DFT results

According to r²SCAN, a Ga atom (bonded to 4 O; 2.46 Å from the defect) at interstitial H (charge +1; as a hydroxyl; nearest metals Ga at 2.5 Å, Ga at 2.6 Å, In at 2.6 Å, In at 2.7 Å and In at 2.7 Å) in amorphous InGaZnO4 cooled from the melt at 3 K/ps (remark: not checked against measurements; a learned potential made the glass; without the cell's charged background, about 0.2 eV higher per unit of positive charge; with the core hole its sign may differ) has an initial-state Ga 1s binding-energy shift (relative to its element's mean in the defect-free film) of -0.08 eV and an initial-state Ga 1s binding-energy shift (relative to the same atom without the defect) of 0.00 eV.